crystal	symmetry	system	theory	remark	result	experiment
Al₃Nb	I4/mmm	(100) facet, axes: 3.8 × 3.8 × 8.6 Å	r²SCAN+rVV10//rev-vdW-DF2	not checked against measurements	surface energy per unit area 2.36 J/m2	-
Ru	P6₃/mmc	(0001) facet, unreconstructed	GGA-PBEsol	not checked against measurements	surface energy per unit area 3.03 J/m2	-
Pca2_1 Hf₀.₅Zr₀.₅O₂ (111) slab in vacuum (4 cation layers)	-	polar axis c, Hf and Zr in alternate planes, with 4 H2O taken up on each face and 1 × (H⁺ taken off on the positive face and H⁺ added on the negative face) per 45 Å² cell	one-shot HSE06 on r²SCAN+rVV10 orbitals and geometries	not checked against measurements	surface energy per unit area (mean of both faces, relative to the crystal and free H2O at 0 K) -0.17 J/m2; E − E_ref (ref.: bulk monoclinic P21/c with isolated H₂O at 0 K) 7.3 meV per cation; bulk energy of the parent phase with respect to monoclinic P21/c bulk 66.1 meV per cation; change in total energy per cell when the adsorbate-free film takes up H₂O (negative if stabilizing) -8.131 eV	-
Si₂W	-	(2 2 -1) free surface, C11b structure, unreconstructed, vicinal to (110), second lowest-energy edge termination in PBEsol at midway chemical potentials, whose least coordinated atom is Si with 5 neighbours, stoichiometric	LDA on rescaled PBEsol geometries	not checked against measurements	surface energy per unit area 2.73 J/m2	-
β-Ga₂O₃ film (C2/m phase, (001) orientation, free-standing, 6 cation layers)	-	indexed on a 12.2 × 3.0 × 5.8 Å cell, 2×1 cell, with 4 HF taken up on each face per 37 Å² cell	r²SCAN on r²SCAN+rVV10 geometries	not checked against measurements	surface energy per unit area (mean of both faces, relative to the crystal and free HF at 0 K) -0.96 J/m2; energy relative to the bulk β (C2/m) phase and free HF at 0 K -185.7 meV per cation; adsorption energy per HF relative to the bare film (negative if favorable) -1.495 eV	-
TiSi	Pnma	(100) surface, outer planes as cut: Ti/Si/Si/Ti at depths of 0.0/0.9/1.4/2.3 Å, axes: 6.5 × 3.6 × 5.0 Å	r²SCAN+rVV10//rev-vdW-DF2	not checked against measurements	surface energy per unit area 2.71 J/m2	-
free-standing (01-11) film of 6 cation layers cut from hexagonal (P-3m1) La2O3	-	indexed on a 3.9 × 3.9 × 6.1 Å cell, at -2% biaxial strain, bare	one-shot HSE06 on r²SCAN+rVV10 orbitals and geometries	not checked against measurements	surface energy per unit area (mean of both faces, relative to the equally strained crystal) 0.64 J/m2; energy relative to the bulk hexagonal (P-3m1) phase without strain 189 meV per cation; energy of the equally strained crystal that it was cut from relative to the bulk hexagonal (P-3m1) phase without strain 14.3 meV per cation	-
anatase TiO₂ (101) (bulk I41/amd, free-standing slab, 4 cation layers)	-	2×1 cell, with 2 × (O replaced by NH) on each face per 39 Å² cell	HSE06 on r²SCAN+rVV10 geometries	not checked against measurements	surface energy per unit area (mean of both faces, relative to the crystal and free NH3 and H2O at 0 K) 1.31 J/m2; substitution energy relative to the clean slab, per O replaced by NH, with NH₃ as reactant and H₂O as by-product (negative if exothermic) 0.873 eV	-
free-standing (100) slab of antipolar orthorhombic (Pbca) HfO₂ with 6 cation layers	-	indexed on a 10.0 × 5.2 × 5.0 Å cell, in-plane lattice relaxed, with areas as cut, bare	r²SCAN on r²SCAN+rVV10 geometries	not checked against measurements	surface energy per unit area (mean of both faces) 2.09 J/m2; relative energy with the bulk monoclinic (P21/c) phase set to zero 616.3 meV per cation; bulk energy of the parent phase with respect to monoclinic P21/c bulk 44.1 meV per cation; vacuum-level difference ΔE_vac between the two sides (absolute value) 0.00 eV	-
RhSi	Pnma	(101) facet, outer planes as cut: Si/Si/Si/Rh2 at depths of 0.0/1.1/1.6/1.8 Å, axes: 5.6 × 3.1 × 6.4 Å	RPBE//rev-vdW-DF2	not checked against measurements	surface energy per unit area (at mid-range chemical potentials) 1.97 J/m2	-
a free-standing (100) film of 8 cation layers cut from rutile (P42/mnm) SnO2	-	bare	r²SCAN on r²SCAN+rVV10 geometries	not checked against measurements	surface energy per unit area (mean of both faces) 1.45 J/m2; ΔE vs. bulk rutile (P42/mnm) 344.3 meV per cation; vacuum-level difference ΔE_vac between the two sides (absolute value) 0.01 eV	-
unsupported (100) nanosheet comprising 8 cationic layers of t-ZrO₂ (P42/nmc)	-	indexed on a 3.6 × 3.6 × 5.2 Å cell, at +1.5% biaxial strain, bare	r²SCAN on r²SCAN+rVV10 geometries	not checked against measurements; it may have no barrier to the lower form; only metastable	surface energy per unit area (mean of both faces, relative to the equally strained crystal) 1.69 J/m2; formation energy from unstrained monoclinic (P21/c) bulk 595.4 meV per cation; vacuum-level difference ΔE_vac between the two sides (absolute value) 0.00 eV	-
MoSi₂	I4/mmm	(112) facet, outer planes as cut: Si/Mo/Si/Si at depths of 0.0/0.6/1.3/2.0 Å, axes: 3.2 × 3.2 × 7.9 Å	rev-vdW-DF2	not checked against measurements	surface energy per unit area 2.62 J/m2	-
Al₂Pt	Fm-3m	(211) facet	optB88-vdW//rev-vdW-DF2	not checked against measurements; the surface reconstructs far from this termination	surface energy per unit area 1.49 J/m2	-
isolated slab of 13 cation layers cleaved from bulk rutile GeO₂ (P42/mnm) along the (001) plane	-	bare	LDA on r²SCAN+rVV10 geometries	not checked against measurements	surface energy per unit area (mean of both faces) 2.51 J/m2; ΔE vs. bulk rutile (P42/mnm) 468.0 meV per cation; vacuum-level difference ΔE_vac between the two sides (absolute value) 0.00 eV	-
freestanding Al₂O₃ thin film with (100) surfaces and 8 cation layers derived from the bulk θ structure (C2/m)	-	indexed on a 11.8 × 2.9 × 5.6 Å cell, bare	LDA on r²SCAN+rVV10 geometries	not checked against measurements	surface energy per unit area (mean of both faces) 0.91 J/m2; energy relative to the bulk α (corundum, R-3c) phase 243.6 meV per cation; energy of the crystal that it was cut from relative to the bulk α (corundum, R-3c) phase 127.8 meV per cation; vacuum-level difference ΔE_vac between the two sides (absolute value) 0.00 eV	-
a free-standing (10-10) film of 3 cation layers cut from wurtzite (P63mc) GaN	-	bare	r²SCAN on r²SCAN+rVV10 geometries	not checked against measurements	surface energy per unit area (mean of both faces) 1.85 J/m2; total energy minus that of bulk wurtzite (B4, P63mc) 634.6 meV per cation; vacuum-level difference ΔE_vac between the two sides (absolute value) 0.00 eV	-
Al₃Ti	I4/mmm	(213) facet, outer planes as cut: Al/Al/Al/Ti at depths of 0.0/0.4/0.7/1.1 Å, axes: 3.8 × 3.8 × 8.6 Å	r²SCAN+rVV10//rev-vdW-DF2	not checked against measurements	surface energy per unit area (at mid-range chemical potentials) 1.93 J/m2	-
Al₃V	I4/mmm	(001) facet, outer planes as cut: Al2/AlV/Al2/AlV at depths of 0.0/2.1/4.1/6.2 Å, axes: 3.8 × 3.8 × 8.3 Å	optB88-vdW//rev-vdW-DF2	not checked against measurements	surface energy per unit area (at mid-range chemical potentials) 1.76 J/m2	-
CoSi₂	Fm-3m	(221) facet, outer planes as cut: Si2/Co/Si2/Co at depths of 0.0/0.4/0.9/1.3 Å	optB88-vdW//rev-vdW-DF2	not checked against measurements	surface energy per unit area (at mid-range chemical potentials) 1.79 J/m2	-
NTi	Fm-3m	(375) facet, unreconstructed, vicinal to N-ended (111), second lowest-energy edge termination in PBEsol at midway chemical potentials, whose least coordinated atom is N with 2 neighbours, stoichiometric	GGA-PBEsol	not checked against measurements; may include a rearrangement that the flat terrace's cell can't make	surface energy per unit area (chemical potentials midway between the pure elements' limits) 4.04 J/m2	-
unsupported (110) nanosheet of 9 cation layers taken from cubic rock-salt MgO (Fm-3m)	-	bare	PBEsol on r²SCAN+rVV10 geometries	not checked against measurements	surface energy per unit area (mean of both faces) 2.37 J/m2; energy relative to the bulk rock salt (Fm-3m) phase 406.8 meV per cation; vacuum-level difference ΔE_vac between the two sides (absolute value) 0.00 eV	-
wurtzite ZnO (11-20) slab model (space group P63mc, 10 cation layers, no substrate)	-	at +2% biaxial strain, bare	LDA on r²SCAN+rVV10 geometries	not checked against measurements	surface energy per unit area (mean of both faces, relative to the equally strained crystal) 1.13 J/m2; energy relative to the bulk wurtzite (P63mc) phase without strain 236.5 meV per cation; energy of the equally strained crystal that it was cut from relative to the bulk wurtzite (P63mc) phase without strain 23.1 meV per cation; vacuum-level difference ΔE_vac between the two sides (absolute value) 0.01 eV	-
AlCu	C2/m	(110) facet, outer planes as cut: Al/Cu/Al/Al at depths of 0.0/0.4/0.8/1.3 Å, axes: 12.1 × 4.1 × 6.9 Å	optB88-vdW//rev-vdW-DF2	not checked against measurements; the surface reconstructs far from this termination	surface energy per unit area (at mid-range chemical potentials) 1.43 J/m2	-
PtSi	Pnma	(111) facet, outer planes as cut: Si/Pt/Pt/Si at depths of 0.0/0.8/1.1/1.9 Å, axes: 5.7 × 3.6 × 6.0 Å	optB88-vdW//rev-vdW-DF2	not checked against measurements; the surface reconstructs far from this termination	surface energy per unit area 1.44 J/m2	-
Cu	Fm-3m	(13 11 -1) surface, unreconstructed, vicinal to (110)	RPBE on rescaled PBEsol geometries	not checked against measurements	surface energy per unit area 1.33 J/m2	-
Al	Fm-3m	(112) facet, unreconstructed, vicinal to (111)	GGA-PBEsol	not checked against measurements	surface energy per unit area 1.13 J/m2	Al (Fm-3m): mean surface energy 0.98 J/m² (solid-vapor surface)
AlNi	Pm-3m	(5 4 -1) free surface, unreconstructed, vicinal to (110)	LDA on rescaled PBEsol geometries	not checked against measurements	surface energy per unit area 2.07 J/m2	-